First-principles data

Crystal & Symmetry & Case & Functional & Remark & Result \\
\hline
LaP2Y & #123 & - & HSE12s & - & density of states within about 0.2 eV of the Fermi level 0.038 states/eV per atom; shear modulus (Hill average) 56.99 GPa; Young's modulus (Hill average) 139.1 GPa; elastic constant C11 154.5 GPa; elastic constant C12 65.25 GPa; elastic constant C13 29.17 GPa \\
HfNbO4 & #119 & - & MACE-MPA-0 (machine-learned potential) & - & shear modulus (Hill average) 41.25 GPa; Young's modulus (Hill average) 112.6 GPa; elastic constant C11 249.9 GPa; elastic constant C12 134.1 GPa; elastic constant C13 94.73 GPa; elastic constant C33 155.7 GPa \\
CGe4Sn & #119 & (001) plane strained biaxially by +1.5% & PBEsol & - & volume 20.7 Å³/atom \\
NS (sulfur mononitride) & #14 & 6 GPa & HSE06+D3 & without LO-TO splitting & top optical phonon 1027 cm-1 \\
Ba4Pt & Pm-3m & - & r2SCAN & - & phonon-limited resistivity at 300 K 33.3 μΩ cm \\
Na2ZnO2 & Ibam & - & SevenNet-0 (machine-learned potential) & - & volume 13.8 Å³/atom \\
ordered Mg0.5Cd0.5SnAs2 & #82 & - & PBEsol & - & bulk modulus 53 GPa \\
As5GaSb4 & #8 & - & r2SCAN & without LO-TO splitting & top optical phonon 272 cm-1 \\
CuFePd2 & #123 & -0.75% axial strain in the [001] direction & optPBE-vdW & - & net moment 0.88 μB/atom \\
IrRh2 & #71 & - & r2SCAN & - & bulk modulus 315 GPa \\
Li2NaO9 & #44 & - & PBEsol & - & energy of formation -0.66 eV/atom \\
In2P3S3Tl3 & #25 & - & HSE06 & - & computed band gap 0.77 eV \\
Al3Cu2Sc2ZnZr & #38 & - & PBEsol & without LO-TO splitting & top optical phonon 321 cm-1 \\
InSc2Zr & #123 & - & PBEsol & - & lowest optical phonon at the zone centre (negative if imaginary) 106.0 cm⁻¹ \\
RePt2 & Cmcm & - & r2SCAN & - & volume 14.9 Å³/atom \\
Ga2In4P3Sb3 & #25 & - & PBEsol & - & shear modulus (Hill average) 26.97 GPa; Young's modulus (Hill average) 69.74 GPa; Poisson's ratio (Hill average) 0.293; Vickers hardness (empirical estimate) 4.073 GPa; longitudinal speed of sound in a polycrystal 4.180 km/s; transverse speed of sound in a polycrystal 2.263 km/s \\
PdCuAsO & P4/nmm & - & HISS & - & volume 17.1 Å³/atom \\
AtBa2KO6 & #148 & - & PBEsol & - & mean electron mass 0.73 m_e \\
AsCuGa2S2 & #119 & - & N12 & - & computed smallest direct gap 0.361 eV \\
Li2PbF6 & P-31m & - & r2SCAN & - & mean electron mass 0.88 m_e \\
Al4CuLa2Pd & #38 & - & HSE06 & - & lowest optical phonon at the zone centre (negative if imaginary) 80.95 cm⁻¹ \\
Hg3Mg3Se4Te2 & #156 & - & HSE12 & - & computed smallest direct gap 0.649 eV \\
TlGeSbCl6 & P312 & - & vdW-DF2 & doubtful: it relaxed to a cell whose proportions differ from the given one's by over 8% & energy of formation -1.29 eV/atom \\
WN (tungsten mononitride) & #225 & - & HSE06 & - & density of states within about 0.2 eV of the Fermi level 0.528 states/eV per atom; mean Fermi velocity 9.978 10⁵ m/s \\
BiSc2Se & #166 & - & PBEsol & - & density of states within about 0.2 eV of the Fermi level 0.519 states/eV per atom; mean Fermi velocity 4.409 10⁵ m/s; shear modulus (Hill average) 42.24 GPa; Young's modulus (Hill average) 106.9 GPa; elastic constant C11 124.7 GPa; elastic constant C12 39.97 GPa \\
KI2 & C2/m & - & PBEsol & - & density 3.149 g/cm³; mean distance to the nearest neighbour 3.196 Å; lattice constant a 9.250 Å; lattice constant b 5.256 Å; lattice constant c 13.16 Å; β of the conventional cell 105.1 ° \\
AuS2Sb & #6 & - & BEEF-vdW & - & shear modulus (Hill average) 6.31 GPa; Young's modulus (Hill average) 15.85 GPa; Poisson's ratio (Hill average) 0.256 \\
CsRbY2Se4 & P-6m2 & - & PET-OMAD-S (machine-learned potential) & - & bulk modulus 37 GPa \\
SSe4TeZn6 & #156 & - & PET-MAD-S 1.6 (machine-learned potential) & without LO-TO splitting & top optical phonon 314 cm-1 \\
Al2BiSb & #122 & - & r2SCAN & - & density 5.185 g/cm³; mean distance to the nearest neighbour 2.698 Å; lattice constant a 6.271 Å; lattice constant c 12.53 Å; mean distance from the Al site to its 4 nearest neighbours 2.715 Å \\
Mg3Y2Hf & P4/mmm & - & WC & without LO-TO splitting & top optical phonon 250 cm-1 \\
Pt3Ru2 & #166 & (0001) plane strained biaxially by +0.8% & LDA & - & computed band gap 0.00 eV \\